DFT results

* amorphous In-Ga oxide (In:Ga = 1:2), O atom (neighbours Ga at 1.91 Å (which has 5 O), Ga at 1.93 Å (4 O), In at 2.21 Å (6 O), In at 2.35 Å (5 O); 2.06 Å from the defect) at an O vacancy (charge +2; the missing O was bonded to 1 In and 2 Ga; nearest metals In at 1.9 Å, Ga at 2.0 Å, Ga at 2.1 Å, In at 3.3 Å and In at 3.4 Å), 1 eV broadening, energy scale calibrated to ZnO's measured peak: r2SCAN with half a core hole (remark: not checked against measurements; a learned potential made the glass; includes a lasting rearrangement of the glass) O K-edge absorption cross section at the 1st of 2 peaks 1.16 Mb, O K-edge XAS peak cross-section (peak 2 of 2) 1.07 Mb
* indium zinc oxide (amorphous, 2 In per 1 Zn), O atom (neighbours Zn at 2.17 Å (which has 5 O), In at 2.27 Å (5 O), In at 2.28 Å (5 O), In at 2.30 Å (5 O), In at 2.31 Å (6 O); 2.33 Å from the defect) at an O vacancy (charge 0; the missing O was bonded to 3 In; nearest metals In at 1.7 Å, In at 2.3 Å, In at 2.5 Å, In at 3.0 Å and In at 3.2 Å), spectral broadening 1 eV, measured ZnO peak used as the energy calibration standard: r2SCAN with a full core hole (remark: not checked against measurements; a learned potential made the glass; the structure isn't a minimum in HSE06) O K-edge absorption cross section at the 1st of 2 peaks 0.94 Mb, O K-edge XAS peak cross-section (peak 2 of 2) 0.45 Mb
* amorphous oxide with a metal composition of In:Ga:Zn = 3:2:1, O atom (of a hydroxyl; neighbours In at 2.16 Å (which has 6 O), In at 2.30 Å (5 O), In at 2.37 Å (6 O); H at 0.979 Å; 0.98 Å from the defect) at interstitial H (charge +1; as a hydroxyl; nearest metals In at 2.5 Å, In at 2.5 Å, In at 2.6 Å, In at 3.1 Å and Ga at 3.3 Å), spectral broadening 1 eV, measured ZnO peak used as the energy calibration standard: r2SCAN with a full core hole (remark: not checked against measurements; a learned potential made the glass) O K-edge absorption cross section at the 1st of 2 peaks 1.16 Mb, O K-edge XAS peak cross-section (peak 2 of 2) 0.83 Mb
* gallium zinc oxide (amorphous, 5 Ga per 1 Zn), O atom (neighbours Ga at 1.80 Å (which has 4 O), Ga at 1.86 Å (4 O), Zn at 1.99 Å (4 O)), defect-free, melt-quenched sample 3, broadened by 1 eV, energy scale aligned to the experimental peak of ZnO: LAK with a full core hole on r2SCAN geometries (remark: not checked against measurements; a learned potential made the glass) O K-edge absorption cross section at the 1st of 3 peaks 0.93 Mb, O K-edge XAS peak cross-section (peak 2 of 3) 0.94 Mb, O K-edge XANES intensity at the top of peak 3 of 3 (as a cross section) 0.39 Mb
* indium gallium oxide (amorphous, 2 In per 1 Ga), O atom (neighbours In at 2.12 Å (which has 6 O), In at 2.15 Å (3 O), In at 2.19 Å (6 O); 3.67 Å from the defect) at an O vacancy (charge 0; the missing O was bonded to 4 In; nearest metals In at 1.8 Å, In at 2.1 Å, In at 2.3 Å, In at 2.7 Å and Ga at 3.7 Å), spectral broadening 1 eV, measured ZnO peak used as the energy calibration standard: LAK with a full core hole on r2SCAN geometries (remark: not checked against measurements; a learned potential made the glass) O K-edge absorption cross section at the 1st of 3 peaks 0.90 Mb, O K-edge XAS peak cross-section (peak 2 of 3) 0.71 Mb, O K-edge XANES intensity at the top of peak 3 of 3 (as a cross section) 0.42 Mb
* amorphous In-Ga oxide (In:Ga = 3:1), O atom (neighbours In at 2.11 Å (which has 6 O), In at 2.14 Å (5 O), In at 2.15 Å (6 O), In at 2.58 Å (7 O)), defect-free, quenched sample 7, 1 eV broadening, energy scale calibrated to ZnO's measured peak: r2SCAN with a full core hole (remark: not checked against measurements; a learned potential made the glass) O K-edge absorption cross section at the 1st of 3 peaks 0.99 Mb, O K-edge XAS peak cross-section (peak 2 of 3) 0.81 Mb, O K-edge XANES intensity at the top of peak 3 of 3 (as a cross section) 0.35 Mb
* amorphous oxide with a metal composition of In:Ga:Zn = 1:1:4, O atom (neighbours Ga at 1.88 Å (which has 4 O), Zn at 2.00 Å (4 O), In at 2.21 Å (6 O), Zn at 2.35 Å (4 O)), defect-free, melt-quenched sample 6, broadened by 1 eV, energy scale aligned to the experimental peak of ZnO: r2SCAN with a full core hole (remark: not checked against measurements; a learned potential made the glass) O K-edge absorption cross section at the 1st of 3 peaks 1.36 Mb, O K-edge XAS peak cross-section (peak 2 of 3) 0.64 Mb, O K-edge XANES intensity at the top of peak 3 of 3 (as a cross section) 0.43 Mb
* amorphous oxide with a metal composition of In:Ga:Zn = 2:1:3, mean spectrum of 8 random O atoms, defect-free, melt-quenched sample 5, broadened by 1 eV, energy scale aligned to the experimental peak of ZnO: r2SCAN with a full core hole (remark: not checked against measurements; a learned potential made the glass) O K-edge XAS cross section at the maximum of the sole peak 1.00 Mb
* a-InGaZnO₄ (low density, 5.53 g/cc), mean spectrum of 8 random O atoms, defect-free, melt-quenched sample 8, broadened by 1 eV, energy scale aligned to the experimental peak of ZnO: LAK with a full core hole on r2SCAN geometries (remark: not checked against measurements; a learned potential made the glass) O K-edge XAS cross section at the maximum of the sole peak 0.93 Mb
* gallium zinc oxide (amorphous, 1 Ga per 1 Zn), O atom (of a hydroxyl; neighbours Zn at 2.05 Å (which has 4 O), Ga at 2.08 Å (5 O), Zn at 2.15 Å (4 O); H at 0.978 Å; 0.98 Å from the defect) at interstitial H (charge +1; as a hydroxyl; nearest metals Zn at 2.4 Å, Ga at 2.4 Å, Zn at 2.4 Å, Ga at 2.6 Å and Zn at 3.0 Å), spectral broadening 1 eV, measured ZnO peak used as the energy calibration standard: LAK with a full core hole on r2SCAN geometries (remark: not checked against measurements; a learned potential made the glass) O K-edge XAS cross section at the maximum of the sole peak 1.43 Mb
* indium zinc oxide (amorphous, 5 In per 1 Zn), O atom (neighbours In at 2.19 Å (which has 5 O), In at 2.21 Å (5 O), In at 2.23 Å (6 O), In at 2.34 Å (5 O)), defect-free, melt-quenched sample 4, broadened by 1 eV, energy scale aligned to the experimental peak of ZnO: LAK with a full core hole on r2SCAN geometries (remark: not checked against measurements; a learned potential made the glass) O K-edge absorption cross section at the 1st of 2 peaks 1.07 Mb, O K-edge XAS peak cross-section (peak 2 of 2) 0.85 Mb
* amorphous In-Ga-Zn oxide (In:Ga:Zn = 2:3:1), mean spectrum of 8 random O atoms, defect-free, quenched sample 1, 1 eV broadening, energy scale calibrated to ZnO's measured peak: r2SCAN with a full core hole (remark: not checked against measurements; a learned potential made the glass) O K-edge XAS cross section at the maximum of the sole peak 0.98 Mb
* gallium zinc oxide (amorphous, 2 Ga per 1 Zn), O atom (neighbours Ga at 1.84 Å (which has 4 O), Ga at 1.95 Å (3 O), Zn at 2.03 Å (4 O), Zn at 2.38 Å (5 O); 3.26 Å from the defect) at an O vacancy (charge 0; the missing O was bonded to 2 Ga and 1 Zn; nearest metals Ga at 1.5 Å, Ga at 1.5 Å, Zn at 2.3 Å, Ga at 2.9 Å and Ga at 3.3 Å), spectral broadening 1 eV, measured ZnO peak used as the energy calibration standard: LAK with a full core hole on r2SCAN geometries (remark: not checked against measurements; a learned potential made the glass) O K-edge absorption cross section at the 1st of 2 peaks 1.03 Mb, O K-edge XAS peak cross-section (peak 2 of 2) 0.82 Mb
* indium gallium oxide (amorphous, 1 In per 5 Ga), O atom (neighbours Ga at 1.86 Å (which has 4 O), Ga at 1.87 Å (4 O), In at 2.17 Å (6 O)), defect-free, melt-quenched sample 8, broadened by 1 eV, energy scale aligned to the experimental peak of ZnO: r2SCAN with half a core hole (remark: not checked against measurements; a learned potential made the glass) O K-edge absorption cross section at the 1st of 4 peaks 0.80 Mb, O K-edge XAS peak cross-section (peak 2 of 4) 1.30 Mb, O K-edge XANES intensity at the top of peak 3 of 4 (as a cross section) 1.13 Mb, peak absorption cross section σ_peak at the oxygen K edge (4th peak out of 4) 0.47 Mb
* amorphous In-Ga oxide (In:Ga = 1:1), O atom (neighbours Ga at 1.88 Å (which has 4 O), Ga at 2.00 Å (6 O), In at 2.27 Å (6 O), In at 2.43 Å (6 O)), defect-free, quenched sample 6, 1 eV broadening, energy scale calibrated to ZnO's measured peak: r2SCAN with half a core hole (remark: not checked against measurements; a learned potential made the glass) O K-edge absorption cross section at the 1st of 3 peaks 0.94 Mb, O K-edge XAS peak cross-section (peak 2 of 3) 0.75 Mb, O K-edge XANES intensity at the top of peak 3 of 3 (as a cross section) 1.05 Mb
* amorphous In-Zn oxide (In:Zn = 1:5), mean spectrum of 48 random O atoms, defect-free, 1 eV broadening, energy scale calibrated to ZnO's measured peak: LAK with a full core hole on r2SCAN geometries (remark: not checked against measurements; a learned potential made the glass) O K-edge XAS cross section at the maximum of the sole peak 0.88 Mb
* indium zinc oxide (amorphous, 1 In per 1 Zn), O atom (neighbours Zn at 1.95 Å (which has 4 O), Zn at 1.96 Å (4 O), In at 2.10 Å (3 O), In at 2.51 Å (5 O); 2.86 Å from the defect) at an O vacancy (charge 0; the missing O was bonded to 1 In and 2 Zn; nearest metals In at 1.2 Å, Zn at 1.8 Å, Zn at 1.8 Å, In at 3.4 Å and Zn at 3.5 Å), spectral broadening 1 eV, measured ZnO peak used as the energy calibration standard: LAK with a full core hole on r2SCAN geometries (remark: not checked against measurements; a learned potential made the glass) O K-edge absorption cross section at the 1st of 5 peaks 1.02 Mb, O K-edge XAS peak cross-section (peak 2 of 5) 0.77 Mb, O K-edge XANES intensity at the top of peak 3 of 5 (as a cross section) 0.72 Mb, peak absorption cross section σ_peak at the oxygen K edge (4th peak out of 5) 0.43 Mb, peak absorption cross section σ_peak at the oxygen K edge (5th peak out of 5) 0.44 Mb
* indium zinc oxide (amorphous, 1 In per 3 Zn), O atom (neighbours Zn at 2.09 Å (which has 4 O), In at 2.17 Å (6 O), In at 2.26 Å (6 O), In at 2.27 Å (6 O), Zn at 2.34 Å (4 O)), 1 eV broadening applied, energies calibrated with the experimental ZnO peak, for defect-free quenched realization 7 after reorganising to a lower-energy structure: LAK with a full core hole on r2SCAN geometries (remark: not checked against measurements; a learned potential made the glass) O K-edge absorption cross section at the 1st of 3 peaks 1.04 Mb, O K-edge XAS peak cross-section (peak 2 of 3) 0.74 Mb, O K-edge XANES intensity at the top of peak 3 of 3 (as a cross section) 0.75 Mb
* amorphous In-Ga-Zn oxide (In:Ga:Zn = 1:1:2), O atom (of a hydroxyl; neighbours Ga at 1.93 Å (which has 4 O), Zn at 2.06 Å (4 O), In at 2.31 Å (6 O); H at 0.982 Å; 0.98 Å from the defect) at interstitial H (charge +1; as a hydroxyl; nearest metals Ga at 2.4 Å, Zn at 2.5 Å, Ga at 2.7 Å, Zn at 2.8 Å and In at 2.9 Å), 1 eV broadening, energy scale calibrated to ZnO's measured peak: r2SCAN with half a core hole (remark: not checked against measurements; a learned potential made the glass) O K-edge XAS cross section at the maximum of the sole peak 1.38 Mb
* gallium zinc oxide (amorphous, 1 Ga per 2 Zn), O atom (neighbours Zn at 1.92 Å (which has 4 O), Zn at 1.93 Å (4 O), Zn at 1.95 Å (5 O), Zn at 2.07 Å (5 O)), defect-free, melt-quenched sample 6, broadened by 1 eV, energy scale aligned to the experimental peak of ZnO: r2SCAN with half a core hole (remark: not checked against measurements; a learned potential made the glass) O K-edge absorption cross section at the 1st of 4 peaks 0.77 Mb, O K-edge XAS peak cross-section (peak 2 of 4) 1.17 Mb, O K-edge XANES intensity at the top of peak 3 of 4 (as a cross section) 0.96 Mb, peak absorption cross section σ_peak at the oxygen K edge (4th peak out of 4) 0.71 Mb
* amorphous Ga₂O₃ (a-Ga₂O₃), O atom (neighbours Ga at 1.83 Å (which has 4 O), Ga at 1.92 Å (4 O), Ga at 1.98 Å (5 O); 1.82 Å from the defect) at an O vacancy (charge +2; the missing O was bonded to 3 Ga; nearest metals Ga at 2.0 Å, Ga at 2.2 Å, Ga at 2.6 Å, Ga at 3.1 Å and Ga at 3.4 Å), spectral broadening 1 eV, measured ZnO peak used as the energy calibration standard: LAK with a full core hole on r2SCAN geometries (remark: not checked against measurements; a learned potential made the glass) O K-edge absorption cross section at the 1st of 3 peaks 1.10 Mb, O K-edge XAS peak cross-section (peak 2 of 3) 0.80 Mb, O K-edge XANES intensity at the top of peak 3 of 3 (as a cross section) 0.39 Mb
* amorphous oxide with a metal composition of In:Ga:Zn = 5:1:3, O atom (neighbours Zn at 2.08 Å (which has 4 O), In at 2.17 Å (6 O), In at 2.18 Å (6 O), In at 2.29 Å (5 O)), defect-free, melt-quenched sample 5, broadened by 1 eV, energy scale aligned to the experimental peak of ZnO: LAK with a full core hole on r2SCAN geometries (remark: not checked against measurements; a learned potential made the glass) O K-edge absorption cross section at the 1st of 4 peaks 1.05 Mb, O K-edge XAS peak cross-section (peak 2 of 4) 0.76 Mb, O K-edge XANES intensity at the top of peak 3 of 4 (as a cross section) 0.52 Mb, peak absorption cross section σ_peak at the oxygen K edge (4th peak out of 4) 0.43 Mb
* indium zinc oxide (amorphous, 1 In per 2 Zn), O atom (neighbours Zn at 1.89 Å (which has 4 O), Zn at 1.90 Å (4 O), In at 2.19 Å (5 O); 3.12 Å from the defect) at an O vacancy (charge 0; the missing O was bonded to 2 In and 2 Zn; nearest metals Zn at 1.5 Å, Zn at 1.6 Å, In at 2.3 Å, In at 2.6 Å and Zn at 2.9 Å), spectral broadening 1 eV, measured ZnO peak used as the energy calibration standard: r2SCAN with a full core hole (remark: not checked against measurements; a learned potential made the glass) O K-edge absorption cross section at the 1st of 3 peaks 0.99 Mb, O K-edge XAS peak cross-section (peak 2 of 3) 0.59 Mb, O K-edge XANES intensity at the top of peak 3 of 3 (as a cross section) 0.51 Mb
* amorphous In-Ga-Zn oxide (In:Ga:Zn = 10:1:1), O atom (neighbours In at 2.12 Å (which has 6 O), In at 2.15 Å (5 O), In at 2.20 Å (6 O), In at 2.27 Å (5 O)), defect-free, quenched sample 7, 1 eV broadening, energy scale calibrated to ZnO's measured peak: LAK with a full core hole on r2SCAN geometries (remark: not checked against measurements; a learned potential made the glass) O K-edge absorption cross section at the 1st of 2 peaks 1.14 Mb, O K-edge XAS peak cross-section (peak 2 of 2) 0.69 Mb